Simulation summary

Q: What does r2SCAN give for Cr4Nb9S16 [C2]?
A: The density is 5.18 g/cm³, the energy above competing phases is 63 meV/atom and the cohesive energy is 5.27 eV/atom.

Q: What does r2SCAN+rVV10 give for Ac2MgZrTe6 [P21/c]?
A: The net moment is 0.00 μB/atom.